Computed values

## Cu2MnSnS4 (space group Fmm2)
DFT-HSE06 results
calculated band gap: 1.4 eV
expt.: Cu2MnSnS4 (stannite, I-42m): band gap 1.59 eV (direct)

## cubic WCrPb2O6 (space group Fm-3m)
TASK results
net magnetic moment: 0.2 μB/atom

## Ba2CoPO6 (space group Fm-3m), spins ferromagnetic
DFT (LDA) results
density of states within about 0.4 eV of the Fermi level: 0.435 states/eV per atom
spin polarisation near the Fermi level: -79.62 %
largest spin moment on one atom: 2.718 μB

## arsenopyrite-type RhSb2, +1.2% uniaxial strain along [100]
N12 results
energy relative to the unstrained cell: 1.251 meV/atom
uniaxial stress, positive in tension: 1.694 GPa

## orthorhombic CoZrSi3 (space group Cmmm)
PET-OMat-S (machine-learned potential) results
bulk modulus: 145 GPa

## orthorhombic FeGdGe2 (space group Cmcm)
DFT-r2SCAN results
remark: doubtful: it relaxed to a cell whose proportions differ from the given one's by over 8%
volume: 19 Å³/atom

## AlB2-type WB2 (space group P6/mmm)
optB88-vdW results
elastic constant C13: 236.4 GPa
elastic constant C33: 390.9 GPa
elastic constant C44: 116.4 GPa
Poisson's ratio (Hill average): 0.296
longitudinal speed of sound in a polycrystal: 6.344 km/s
transverse speed of sound in a polycrystal: 3.414 km/s

## HfFeAuSi2 (space group I-4m2)
DFT (LDA) results
density of states within about 0.2 eV of the Fermi level: 0.599 states/eV per atom